{"formula": "OsSe2", "sg": "Pa-3", "xc": "DFT-PBEsol", "bulk modulus [GPa]": 182}
{"formula": "V2AlC MAX phase", "sg": "P6_3/mmc", "case": "(10-10) plane strained biaxially by -0.5%", "xc": "HISS", "volume [Å³/atom]": 11.3}
{"formula": "Ru3Cu2Al5", "sg": "P2/m", "xc": "DFT-HSE06", "energy of formation [eV/atom]": -0.73}
{"formula": "Ag4 Ge1 S8 Sn1 Zn2", "sg": "P1", "xc": "BEEF-vdW", "volume [Å³/atom]": 23.5}
{"formula": "Fe1 Nb2 Pt1 Sn2", "sg": "I-42d", "case": "+3% biaxial strain in (100), no Poisson relaxation", "xc": "DFT-r2SCAN", "energy relative to the unstrained cell [meV/atom]": 38.48, "mean in-plane stress, positive in tension [GPa]": 10.12}
{"formula": "NaLiAu2F8", "sg": "C2/m", "xc": "evGW@r2SCAN", "calculated smallest direct gap [eV]": 8.028}
{"formula": "CrCuTe4", "sg": "P2/m", "case": "+1.5% biaxial strain in the (100) plane", "xc": "PBEsol+DMFT", "largest lasting moment of a d shell in the paramagnet [μB]": 3.432, "largest instantaneous moment of a d shell [μB]": 3.640}
{"formula": "Br4 Ca1 Cl2 Li2 Mg1", "sg": "P1", "xc": "DFT-HSE06", "remark": "doubtful: it includes the strain energy of another functional's geometry", "energy of mixing from Li2CaMgCl6 and Li2CaMgBr6 in the R3 structure [meV/atom]": 3.454}
{"formula": "Al1 Ga2 N4 Sc1", "sg": "R-3m", "xc": "DFT-HSE06", "calculated band gap [eV]": 2.69}
{"formula": "Mg1 Rh1 Zn1", "sg": "Imma", "case": "in the MgAgZn lattice", "xc": "DFT-PBEsol", "phonon-limited resistivity at 300 K [μΩ cm]": 23.9}
{"formula": "Ge4 P4 Ru1", "sg": "P1", "case": "(001) plane strained biaxially by -1.5%", "xc": "DD-r2SCANH", "calculated band gap [eV]": 1.73}
{"formula": "L12 Mn3Ge", "sg": "Pm-3m", "xc": "DFT-PBEsol", "lowest optical phonon at the zone centre (negative if imaginary) [cm⁻¹]": 183.2}